Calculations on O vacancy near the amorphous HfO2/amorphous In3GaZn2O8 interface (2.0 Å into the amorphous In3GaZn2O8 from interface 2, total charge 0, reaction: the O vacancy + H2 → 2 H on its cations) with HISS (remark: one path at one site in one model; only one step of a longer route, starting from an intermediate; not checked against measurements) yield an energy of the initial state relative to the neutral site alone and H2 in the gas of 0.94 eV, an energy of the transition state relative to the neutral site alone and H2 in the gas of 1.51 eV and an energy of the final state relative to the neutral site alone and H2 in the gas of 0.56 eV.
Calculations on an O vacancy near the interface of SiO2 on relaxed Si0.25Ge0.75(001) (5.4 Å into the amorphous SiO2 from interface 1, total charge 0, reaction: Si-Si + H2 → Si-H + H-Si) with HSE06 hybrid DFT (remark: one path at one site in one model; not checked against measurements) yield an energy of the initial state relative to the neutral site alone and H2 in the gas of 0.22 eV, an energy of the transition state relative to the neutral site alone and H2 in the gas of 2.41 eV and an energy of the final state relative to the neutral site alone and H2 in the gas of -0.87 eV.
Calculations on a regular Sn-O bond near the interface of amorphous SiO2 on rutile SnO2(101) (0.8 Å into the rutile SnO2 from interface 1, total charge 0, reaction: Sn-O + H2 → Sn-H + H-O) with HISS (remark: one path at one site in one model; the bonds that change differ from those named; not checked against measurements) yield an energy of the initial state relative to the neutral site alone and H2 in the gas of 2.03 eV, an energy of the transition state relative to the neutral site alone and H2 in the gas of 2.84 eV and an energy of the final state relative to the neutral site alone and H2 in the gas of 1.11 eV.
With r²SCAN+rVV10, we obtain for regular La-O bonding site near the all-amorphous interface of La2O3 on HfO2 (0.9 Å into the amorphous HfO2 from interface 1, total charge 0, reaction: La-O + H2 → La-H + H-O) (remark: one path at one site in one model; the H2 is bound to the site; not checked against measurements) an energy of the initial state relative to the neutral site alone and H2 in the gas of 1.08 eV, an energy of the transition state relative to the neutral site alone and H2 in the gas of 1.53 eV and an energy of the final state relative to the neutral site alone and H2 in the gas of 1.23 eV.
With RPBE, we obtain for an O vacancy near the interface of amorphous HfO2 on amorphous SiO2 (model 2) (0.3 Å into the amorphous HfO2 from interface 1, total charge 0, reaction: the O vacancy + H2 → 2 H on its cations) (remark: one path at one site in one model; the H2 is bound to the site; may include a change elsewhere in the stack; the start was held apart, and is no minimum; not checked against measurements) an energy of the initial state relative to the neutral site alone and H2 in the gas of 1.24 eV.
With RPBE, we obtain for an O vacancy near the interface of SiO2 on the polar faces of 4H-SiC (2.6 Å into the amorphous SiO2 from interface 2, the C face, (000-1), of 4H-SiC against SiO2, total charge 0, reaction: Si-Si + H2 → Si-H + H-Si) (remark: one path at one site in one model; not checked against measurements) an energy of the initial state relative to the neutral site alone and H2 in the gas of 0.23 eV, an energy of the transition state relative to the neutral site alone and H2 in the gas of 2.40 eV and an energy of the final state relative to the neutral site alone and H2 in the gas of -0.50 eV.
With RPBE, we obtain for a near-interface O vacancy in interface model 2 of GeO2 on Ge(001) (1.5 Å into the Ge from interface 1, total charge 0, reaction: Ge-Ge + H2 → Ge-H + H-Ge) (remark: one path at one site in one model; not checked against measurements) an energy of the initial state relative to the neutral site alone and H2 in the gas of 0.30 eV and an energy of the transition state relative to the neutral site alone and H2 in the gas of 2.75 eV.
With HSE06 hybrid DFT, we obtain for an ordinary Al-O bond near the interface of Al2O3 with 4H-SiC(0001) (1.3 Å into the amorphous Al2O3 from interface 1, the Si face, (0001), of 4H-SiC against Al2O3, total charge 0, reaction: Al-O + H2 → Al-H + H-O) (remark: one path at one site in one model; the bonds that change differ from those named; not checked against measurements) an energy of the initial state relative to the neutral site alone and H2 in the gas of 0.63 eV, an energy of the transition state relative to the neutral site alone and H2 in the gas of 1.87 eV and an energy of the final state relative to the neutral site alone and H2 in the gas of 1.45 eV.
With r2SCAN meta-GGA, we obtain for an O vacancy near the interface of amorphous ZrO2 on amorphous Al2O3 (5.4 Å into the amorphous ZrO2 from interface 1, total charge 0, reaction: the O vacancy + H2 → 2 H on its cations) (remark: one path at one site in one model; the start was held apart, and is no minimum; the H2 is bound to the site; not checked against measurements) an energy of the initial state relative to the neutral site alone and H2 in the gas of 0.07 eV.
Calculations on a regular Ga-O bond near the interface of Al2SiO5 on GaN(0001) (0.1 Å into the amorphous Al2SiO5 from interface 1, the Ga face, (0001), of GaN against Al2SiO5, total charge 0, reaction: Ga-O + H2 → Ga-H + H-O) with RPBE (remark: one path at one site in one model; not checked against measurements) yield an energy of the initial state relative to the neutral site alone and H2 in the gas of 1.35 eV and an energy of the transition state relative to the neutral site alone and H2 in the gas of 2.60 eV.
With RPBE, we obtain for an O vacancy near the interface of the (001) face of monoclinic ZrO2 on amorphous SiO2 (0.2 Å into the monoclinic ZrO2 from interface 1, total charge 0, reaction: the O vacancy + H2 → 2 H on its cations) (remark: one path at one site in one model; not checked against measurements) an energy of the initial state relative to the neutral site alone and H2 in the gas of 0.10 eV, an energy of the transition state relative to the neutral site alone and H2 in the gas of 1.03 eV and an energy of the final state relative to the neutral site alone and H2 in the gas of -0.35 eV.
Calculations on oxygen vacancy near the Al2O3/Si(001) interface (2.8 Å into the amorphous Al2O3 from interface 1, the upper (001) face of Si against Al2O3, total charge 0, reaction: the O vacancy + H2 → 2 H on its cations) with RPBE (remark: one path at one site in one model; not checked against measurements) yield an energy of the initial state relative to the neutral site alone and H2 in the gas of 0.62 eV, an energy of the transition state relative to the neutral site alone and H2 in the gas of 1.43 eV and an energy of the final state relative to the neutral site alone and H2 in the gas of -0.32 eV.
With r2SCAN meta-GGA, we obtain for V_O near the Al2O3/InAs(001) interface (In-terminated InAs) (0.4 Å into the amorphous Al2O3 from interface 1, the upper cation-terminated (001) face of InAs against Al2O3, total charge 0, reaction: the O vacancy + H2 → 2 H on its cations) (remark: one path at one site in one model; the H2 is bound to the site; an end point may not be fully relaxed; may include a change elsewhere in the stack; the path dips below its start; the reactants have a lower arrangement; not checked against measurements) an energy of the initial state relative to the neutral site alone and H2 in the gas of 0.47 eV.
Calculations on an unbroken Si–Si bond near the interface of SiO2 with relaxed Si0.5Ge0.5(001) (0.7 Å into the Si0.5Ge0.5 from interface 2, total charge 0, reaction: Si-Si + H2 → Si-H + H-Si) with HSE06 hybrid DFT (remark: one path at one site in one model; not checked against measurements) yield an energy of the initial state relative to the neutral site alone and H2 in the gas of 0.33 eV, an energy of the transition state relative to the neutral site alone and H2 in the gas of 2.39 eV and an energy of the final state relative to the neutral site alone and H2 in the gas of 1.25 eV.
With r²SCAN+rVV10, we obtain for a regular Si-O bond near the interface of nitrided SiO2 on Si0.75Ge0.25(110) strained to Si (0.0 Å into the amorphous SiO2 from interface 1, total charge 0, reaction: among the atoms of Si-O + H2, a step that breaks H-H and forms Si-H and O-H) (remark: one path at one site in one model; not checked against measurements) an energy of the initial state relative to the neutral site alone and H2 in the gas of 0.38 eV and an energy of the final state relative to the neutral site alone and H2 in the gas of 1.62 eV.
With RPBE, we obtain for a regular Ga-O bond near the interface of Al2O3 on Al0.25Ga0.75N(0001) (0.1 Å into the amorphous Al2O3 from interface 1, the Ga face, (0001), of Al0.25Ga0.75N against Al2O3, total charge 0, reaction: Ga-O + H2 → Ga-H + H-O) (remark: one path at one site in one model; not checked against measurements) an energy of the initial state relative to the neutral site alone and H2 in the gas of 2.17 eV, an energy of the transition state relative to the neutral site alone and H2 in the gas of 3.32 eV and an energy of the final state relative to the neutral site alone and H2 in the gas of 2.82 eV.